First-principles data

## antipolar orthorhombic (Pbca) ZrO2 doped with 6.25 cat.% Ga, charge-compensated by oxygen vacancies on 1.56% of the O sites, -1% biaxial strain relative to the polar phase's (111) plane, lowest-energy orientation for this phase, one Zr30Ga2O63 SQS cell
r2SCAN meta-GGA results
remark: not checked against measurements; the polar phase is strongly distorted
energy relative to the polar Pca21 film: 7.7 meV per formula unit